DFT results

According to r2SCAN+rVV10 shifted to the HSE06 gap, K2AgSrCl5 in Cmc21 has a real part of the refractive index for E ∥ a at 589 nm of 1.71, a refractive index along the b axis at 589 nm of 1.70 and a refractive index for 589 nm light polarised parallel to the c-axis of 1.70.
At the r2SCAN+rVV10 shifted to the HSE06 gap level, Ca$_{3}$BiAs in #59 shows a real part of the refractive index for E ∥ a at 589 nm of 3.80, a refractive index along the b axis at 589 nm of 3.93 and a refractive index for 589 nm light polarised parallel to the c-axis of 4.44.
At the r2SCAN shifted to the HSE06 gap level, lanthanum ytterbium oxide perovskite shows a real part of the refractive index for E ∥ a at 589 nm of 1.90, a refractive index along the b axis at 589 nm of 1.86 and a refractive index for 589 nm light polarised parallel to the c-axis of 1.91.
At the r2SCAN shifted to the HSE06 gap level, RhNpRuO$_{6}$ in #163 shows an index of refraction at 589 nm for light polarized perpendicular to the c-axis of 4.29 and a refractive index for 589 nm light polarised parallel to the c-axis of 4.05.